First-principles data

## TaNb2Si2Ge4 (P1)
DFT (r2SCAN) results
mean distance from Si to its 10 nearest neighbours: 2.753 Å